Simulation summary

| Formula | Space group | Case | Method | Lattice thermal conductivity in r2SCAN with dispersion forces at 300 K in the best direction [W/(m K)] | Mean lattice thermal conductivity with one isotope of each element at 300 K by the Boltzmann equation in r2SCAN [W/(m K)] | Share of the heat-carrying phonons' scattering that is by four-phonon collisions at 300 K by the Boltzmann equation in r2SCAN [%] | Free path beyond which half of the heat is carried at 300 K by the Boltzmann equation in r2SCAN [nm] | Lattice thermal conductivity along a at 300 K by the Boltzmann equation in r2SCAN [W/(m K)] | Lattice thermal conductivity along b at 300 K by the Boltzmann equation in r2SCAN [W/(m K)] |
|---|---|---|---|---|---|---|---|---|---|
| Ge2Te3 | C2/m | temperature: 300 | r2SCAN+rVV10 | 0.70 | 0.56 | 22.4 | 3.8 | 0.63 | 0.68 |